First-principles data

Crystal	Symmetry	System	Theory	Average electron effective mass [m_e]
Cs₃CdBr₅	I4/mcm	at the lattice parameters of Cs₃ZnBr₅	LDA	0.41